{"formula": "the reaction H2* → 2 H* on Rh(211) precovered with 2.2 acac per nm²", "case": "1.78 nm² cell, acac: acetylacetonate", "xc": "harmonic transition-state theory on RPBE//rev-vdW-DF2", "log₁₀(k_−1/s⁻¹), reverse step, per site with θ = 1 for each reacting adsorbate, T = 300 °C": 9.5, "common logarithm of the reaction probability per surface collision from the gas phase at 300 °C, layer blocking not included": -1.1}